crystal; space group; case; method; result
orthorhombic ordered Sc7Hf0.5Zr0.5; #38; -; r2SCAN; "magnetic polarization J 0.23 T; spin polarisation P(E_F) -8 %"
Ca2Au4Ga3Al; P-4m2; -; r2SCAN; formation energy per atom -0.63 eV atom⁻¹
Al4As2O9; Pbam; -; r2SCAN; "modulus of elasticity in shear 81.0 GPa; Young's modulus 199 GPa; ν 0.23; density 3.95 g/cc; bulk modulus B 121 GPa; Ranganathan–Ostoja-Starzewski anisotropy index 0.45"
trigonal Fe4TaTi; #164; -; r2SCAN; "volume dependence of the magnetic moment, ∂ln m/∂ln V 1.30; bulk modulus B 163 GPa"
tetragonal GaPdIrTi; #119; -; r2SCAN; bulk modulus B 214 GPa
tetragonal HfRa2Se2S2; #139; -; r²SCAN+rVV10; "V_zz(Ra) -1.24 ×10²¹ V/m²; Ra quadrupolar asymmetry parameter η_Q 0.00; V_zz(Hf) 2.92 ×10²¹ V/m²; Hf quadrupolar asymmetry parameter η_Q 0.00; magnitude of the Hf quadrupole coupling constant 238 MHz; highest zero-field quadrupole resonance frequency of the Hf nuclei 50.9 MHz"
orthorhombic RhNiMg2P2; #72; -; r2SCAN; calculated electronic band gap 0.00 eV
Co2PtTe6; P-31m; -; r²SCAN+rVV10; bulk modulus B 56 GPa
monoclinic MoGd2LiO6; #12; 155Gd Mössbauer spectrum; r2SCAN; "Gd Mössbauer isomer shift with respect to a source in SmPd3 0.55 mm/s; signed quadrupole coupling constant (QCC) of Gd -6.20 mm/s; V_zz(Gd) -14.1 ×10²¹ V/m²; Gd quadrupolar asymmetry parameter η_Q 0.44"
La3Pt13B2; P6/mmm; -; r2SCAN; calculated band gap including spin-orbit coupling 0.00 eV
monoclinic Ru2La3Si4; #12; -; r2SCAN; "V_zz(Ru) 2.16 ×10²¹ V/m²; Ru quadrupolar asymmetry parameter η_Q 0.94; magnitude of the Ru quadrupole coupling constant 24.0 MHz; highest zero-field quadrupole resonance frequency of the Ru nuclei 6.41 MHz"
monoclinic PdRhCa4; #15; -; r2SCAN; "bare intraband plasma frequency ħω_p 2.90 eV; lowest of the three principal unscreened plasma energies 2.41 eV; first (lowest) plasmon energy 8.25 eV; quasi-static Q_LSPR (−ε_1/ε_2) at 633 nm 0.49; solar-weighted absorptance of an optically thick sample 42 %; daylight transmission at 10 nm thickness 43 %"